Computed values

rev-vdW-DF2//r2SCAN+rVV10 predicts that the reaction O-Hf(NEt2)3* + H → O-Hf(NEt2)2(NEtCHMe)* + H2 (hydrogen abstraction by a radical; following O-H* + Hf(NEt2)4 → O-Hf(NEt2)3* + HNEt2; the grafted Hf is bonded to one O and one OH of the surface) on α-cristobalite SiO2(101) with 4.9 single silanols per nm² (1.63 nm² cell) (remark: not checked against measurements; no saddle was found) has an overall kinetic barrier for reaction and desorption (largest cumulative climb between any state and a later one) of 0.04 eV.